{"formula": "HfZrO4", "sg": "P-4m2", "xc": "GW (G0W0@LDA)", "calculated smallest direct gap [eV]": 6.129}
{"formula": "rhombohedral HfGeSi4N8", "sg": "R3m, #160", "xc": "GFN1-xTB (tight binding)", "mean electron effective mass [m_e]": 1.31}
{"formula": "chalcostibite-type CuSbSe2", "case": "+3% (001) biaxial strain, out-of-plane dimension fixed", "xc": "DFT (PBE)", "calculated smallest direct gap [eV]": 0.424}
{"formula": "monoclinic SnGeSiN4", "sg": "Pm, #6", "case": "+2% isotropic strain within the (001) plane", "xc": "DFT (PBE)", "mean electron effective mass [m_e]": 0.25}